Calculated properties

C6 Ge1 Si6 Sn1 [Cm, monoclinic], neutral missing Si atom (site 2 of 6), supercell size: 28 atoms, reference: pure elements
functional: PET-MAD-S 1.6 (machine-learned potential)
energy of formation: 1.3 eV

ordered GaTe₀.₃₇₅Se₀.₆₂₅ [Cm, monoclinic]
functional: LDA
electron effective mass m*: 0.10 mₑ